## InScS2 [P63/mmc]
TM results
computed minimum direct band gap: 1.482 eV

## K3CsFr2Br6 [C2/m]
HSE results
computed minimum direct band gap: 5.200 eV

## CaBaPBr [R-3m]
r²SCAN results
computed minimum direct band gap: 2.450 eV

## BiCu2CsCl6 [R-3], under 1 GPa
DD-RSH-CAM results
computed minimum direct band gap: 5.719 eV